DFT results

With GGA-PBEsol, we obtain for a neutral Ru-on-Si antisite (site 1 of 2) in RuCoNi2Si8 [I4/mmm] (24-atom cell, from the pure elements) (remark: doubtful: it relaxed to a cell whose proportions differ from the given one's by over 8%) a formation energy of 1.06 eV.

With GGA-PBEsol, we obtain for Au2 Pt1 [I4/mmm, no. 139] a near-Fermi-level density of states (DOS, window half-width ≈ 0.4 eV) of 0.486 states/eV per atom.

With r²SCAN, we obtain for the (10-10) facet of As1 Hf1 Os1 [P-62m, no. 189] (11.3-Å-thick slab) a workfunction of 3.93 eV.

Calculations on Hf1 Te1 [I4_1md, no. 109] with GGA-PBEsol yield a volume per atom of 22.8 Å3/atom.